Task: estimate the r2SCAN meta-GGA result for zinc at the magnesium position (Zn_Mg) in Co4ScMgB4 in P4/mmm (1 in 4).
Answer: lattice constant a 3.456 Å, lattice constant c 8.202 Å, mean distance from the doped site to its 16 nearest neighbours 2.633 Å and change in volume per atom -0.720 %

Task: estimate the r2SCAN+rVV10 result for a (111) slab of Rh6Ti2B in Fm-3m (18.0 Å film).
Answer: density of states within about 0.2 eV of the Fermi level 0.711 states/eV per atom

Task: estimate the r2SCAN meta-GGA result for HfZnO3 in Pnma.
Answer: lattice constant a 5.393 Å, lattice constant b 7.836 Å, lattice constant c 5.308 Å, density 8.643 g/cm³, mean distance to the nearest neighbour 2.021 Å and mean distance from Hf to its 6 nearest neighbours 2.079 Å

Q: What does WC give for CuAuAgZn4 in P2/m (remark: doubtful: it includes the strain energy of another functional's geometry)?
A: The energy of mixing from Au2AgZn4 and Cu2AgZn4 in the R-3m structure is 33.53 meV/atom.